Calculated properties

ordered Ta0.5Nb0.5As0.5P0.5 (space group Pm), 2 + 2 superlattice; PET-MAD-S 1.6 (machine-learned potential); heat of formation -0.89 eV/atom
antifluorite Mg2C; LDA; heat of formation 0.20 eV/atom
C1 Nb1 Ti1 (space group P3m1), 3 + 3 superlattice; HSE06; heat of formation -0.69 eV/atom
Co2 Ga1 Ge1 (space group Fm-3m); HSE06 (remark: doubtful: it includes the strain energy of another functional's geometry); heat of formation -0.10 eV/atom
Cu6 Li1 Pd1 (space group P4/mmm), 1 + 1 superlattice; r2SCAN; heat of formation -0.06 eV/atom
Au1 Ca1 Co1 Ge1 Si1 (space group Imm2), 3 + 3 superlattice; r2SCAN (remark: doubtful); heat of formation -0.43 eV/atom
Fe1 Ru1 V2 (space group Pmma), 2 + 2 superlattice; PET-OMat-S (machine-learned potential); heat of formation -0.18 eV/atom
Cd4 Mg2 S4 Se1 Te1 (space group Cm); MACE-MPA-0 (machine-learned potential); heat of formation -0.81 eV/atom
Lu1 Sc1 Se4 (space group P4mm), 1 + 1 superlattice; PET-OMat-S (machine-learned potential); heat of formation -1.36 eV/atom
Pd5 Ta1 (space group C2/m); PET-OMAD-S (machine-learned potential); heat of formation -0.44 eV/atom
Co1 W1 (space group Pmma); LDA (remark: doubtful: it includes the strain energy of another functional's geometry); heat of formation -0.03 eV/atom
B2 PdAl (space group Pm-3m); r2SCAN; heat of formation -0.90 eV/atom [experiment: PdAl (phase not stated): formation enthalpy -39 kcal/mol (298 K)]
La2AuZnSi2 (space group P-6m2); PBEsol; heat of formation -0.76 eV/atom
Au1 Ge1 Hf1 Si1 (space group P4/nmm); PBEsol; heat of formation -0.42 eV/atom
CsRbH2Te2 (space group P21/m), 2 + 2 superlattice; SevenNet-0 (machine-learned potential); heat of formation -0.53 eV/atom
Ag1 Ce2 Cu1 O2 S2 (space group P-4m2), 1 + 1 superlattice; PBEsol; heat of formation -1.94 eV/atom